Calculated properties

Task: estimate the r2SCAN result for La2Zn3Ga (Fmmm, No. 69).
Answer: imaginary part of the interband dielectric function at 3 eV 6.6 and imaginary part of the interband dielectric function at 5 eV 8.9